Simulation summary

Crystal	Case	Functional	Remark	Electron affinity [eV]
SnZnS2	In substituting for Sn in a sheet, 11.1% In	PBE	doubtful	5.38